Simulation summary

compound; symmetry; system; theory; result
CeMo2CSi2; P4/mmm; gallium-for-silicon substitution (Ga_Si), 1 out of 8; r2SCAN; "a-axis length 4.214 Å; cell parameter along the c axis 5.361 Å; average bond length at the dopant site (5 nearest neighbors) 2.595 Å; ΔV/V (per-atom volumes) 0.622 %"
Pb3Hf2SnO9; P3m1; Sb substituting for Pb (site 3 of 3), 1 in 9; r2SCAN; "a-axis length 5.842 Å; cell parameter along the c axis 7.223 Å; average bond length at the dopant site (3 nearest neighbors) 2.074 Å; ΔV/V (per-atom volumes) 0.319 %"
V2CuAl; P4/mmm; -; r2SCAN; "a-axis length 3.544 Å; cell parameter along the c axis 4.161 Å"
La2AlSi; P2_1/m; -; r2SCAN; "a-axis length 6.238 Å; unit cell dimension b 4.134 Å; cell parameter along the c axis 9.046 Å; ρ_calc 4.986 g/cm^3; mean NN distance 2.886 Å; conventional unit-cell parameter β 108.1 °"